First-principles data

compound, symmetry, case, theory, remark, density of states within about 0.4 eV of the Fermi level [states/eV per atom]
GaCoFeHf, "F-43m, no. 216", "Ir_{Co} center, site fraction 1/8", mBEEF, -, 0.202
RuTaB, "Pmma, no. 51", "Hf_{Ta} center (11-fold site), site fraction 1/12", r2SCAN-L, "doubtful: the cells may differ in a second way, such as a distortion that only some of them made, so their differences needn't come from the stated change", 0.465
Ni4Nb5P4, "P-1, no. 2", "Co_{Ni} center, site fraction 1/8", PBEsol, -, 0.543
C15 Cr2Ta, -, "Mo_{Ta} center, 12.5% Mo doping", PBEsol, -, 1.116
Ti5NbO12, "C2/m, no. 12", "V_{Ti}^{×} center (site 2 of 3), 36-site supercell", r2SCAN, -, 0.376
FeZr, "Pm-3m, no. 221", -, PBEsol, -, 0.682
Co7Nb5Ta, "R3m, no. 160", -, HSE03, "doubtful: the cells may be in different spin or electronic states, so their differences needn't come from the stated change", 0.735
RhMo2Ta3, "P4/mmm, no. 123", -, SCAN, -, 0.594